First-principles data

| Formula | Symmetry | Method | Atomic volume [Å^3/atom] |
|---|---|---|---|
| La3ZnRhS7 | P6_3, #173 | r²SCAN | 23.1 |